Calculated properties

| Crystal | Space group | Theory | Result |
|---|---|---|---|
| BaO6TaU | P-31c | r2SCAN+U | net magnetization 0.1 μB per atom |
| C | P6/mmm | r2SCAN+rVV10 | real part of the dielectric constant at a wavelength of 633 nm 4.4; Im(ε) at 633 nm 5.4 |